| Compound | Space group | Case | Theory | Remark | Result |
|---|---|---|---|---|---|
| Ni₈Pt₂Fe₅Mn | P1, no. 1 | - | MACE-MPA-0 (machine-learned potential) | - | polycrystalline transverse sound velocity 2.881 km/s; Debye temperature from elastic wave velocities 417.9 K |
| TlK₂Br₃(100) surface | Immm, no. 71 | 9.3 Å thick | BLYP | doubtful: it includes the strain energy of another functional's geometry | E_surf 0.14 J m⁻² |
| PdIr₂Y₄ | R3̄m, no. 166 | substitutional zirconium impurity at the yttrium site (ZrY) (7-fold site), 1 out of 16 | vdW-DF-C09 | doubtful: it includes the strain energy of another functional's geometry | substitution energy 0.34 eV |
| KTlCl2 | R-3m | neutral H interstitial, 28-atom cell | DFT (LDA) | - | net spin magnetic moment per cell 1 μ_B; maximum local spin moment 0.525 μ_B |
| NbTaHf | I4mm, no. 107 | - | DFT-r2SCAN | - | formation energy 0.07 eV per atom |
| AlIrSc₂ | Fm3̄m, no. 225 | neutral iridium-site vacancy (VIr), supercell of 32 atoms | TASK | - | near-Fermi-level density of states (DOS, window half-width ≈ 0.4 eV) 0.370 states/eV per atom |
| Cu₃SrGe₂ | P6₃/mmc, no. 194 | neutral germanium-site vacancy (VGe), 36-atom supercell, elemental reference states | DFT-HSE06 | doubtful: it includes the strain energy of another functional's geometry | formation energy 0.93 eV |
| fluorite-type PtAl2 | Fm-3m | Pd substituting for Al, 1 in 16 | DFT-HSE06 | - | near-Fermi-level density of states (DOS, window half-width ≈ 0.4 eV) 0.342 states/eV per atom |
| Al₃Ga₄InSe₈ | P3m1, no. 156 | substitutional germanium impurity at the aluminum site (GeAl) (site 1 of 3), 1 out of 12 | r2SCAN+D3(BJ) | doubtful: the moment doesn't fit the electron count, so bands are partly filled on this k-mesh | net spin magnetic moment per cell 0.556 μ_B; maximum local spin moment 0.119 μ_B |
| Al₂Si₂SO₅ | Cm, no. 8 | - | Hartree-Fock | - | volume per atom 11.7 Å3/atom |
| BiWSc₂O₈ | Cmmm, no. 65 | neutral bismuth-on-scandium antisite (BiSc), supercell of 24 atoms | mBEEF | - | near-Fermi-level density of states (DOS, window half-width ≈ 0.4 eV) 0.051 states/eV per atom |
| CdZrF6 | Fm-3m | - | DFT-r2SCAN | - | lattice parameter along the a axis 8.464 Å |
| GaIn₅P₆ | C2, no. 5 | - | SevenNet-0 (machine-learned potential) | - | volume per atom 25.4 Å3/atom |
| Ga₂PdRhLa | P4/nmm, no. 129 | - | DFT (LDA) | - | near-Fermi-level density of states (DOS, window half-width ≈ 0.4 eV) 0.564 states/eV per atom |
| NbAgSe₃(100) surface | Cmcm, no. 63 | 6.9 Å thick | DFT-HSE06 | - | theoretical band gap Eg 0.90 eV |
| wurtzite-derived TiZnN₂ | - | substitutional vanadium impurity at the titanium site, 1 out of 8 | DFT-HSE06 | - | theoretical E_LUMO − E_HOMO 2.018 eV; net spin magnetic moment per cell 1 μ_B; maximum local spin moment 0.806 μ_B |
| Cu₂V₃(001) surface | I4/mmm, no. 139 | 20.6 Å thick | optB86b-vdW | - | near-Fermi-level density of states (DOS, window half-width ≈ 0.2 eV) 0.897 states/eV per atom |
| Sn₂ReMoS₈ | P1, no. 1 | substitutional antimony impurity at the tin site (SbSn) (site 1 of 2), 1 out of 6 | DFT-HSE06 | - | near-Fermi-level density of states (DOS, window half-width ≈ 0.4 eV) 0.196 states/eV per atom |
| CrPS₃Te | C2/m, no. 12 | 2D form, 1-layer | DFT-HSE06 | - | effective mass of electrons 0.38 mₑ |
| Ni₂Co₃Si₁₀ | I4/mmm, no. 139 | substitutional zinc impurity at the silicon site (ZnSi) (site 1 of 3), 5% Zn substitution | DFT-r2SCAN | - | lattice parameter along the a axis 3.773 Å; unit-cell edge length c 26.80 Å; average of the 4 shortest interatomic distances from the doping site 2.405 Å; change in average atomic volume 0.839 % |
| AgF₂(101) surface | I4/mcm, no. 140 | 11.1 Å thick | DFT (LDA) | doubtful: the cells may differ in a second way, such as a distortion that only some of them made, so their differences needn't come from the stated change | vacuum work function 6.96 eV |
| Y2SnN | P63/mmc | (11-20) surface, 8.7 Å film | r2SCAN+SOC | doubtful: it includes the strain energy of another functional's geometry | E_surf 1.20 J m⁻² |
| Hf₄TeSe₃ | C2, no. 5 | - | DFT-PBEsol | - | mixing enthalpy with respect to I41md HfSe and I41md HfTe 42.01 meV/atom |
| Bi₅PtSr₈ | I4̄, no. 82 | neutral strontium-site vacancy (VSr) (9-fold site), supercell of 28 atoms | DFT-r2SCAN | - | near-Fermi-level density of states (DOS, window half-width ≈ 0.4 eV) 0.247 states/eV per atom |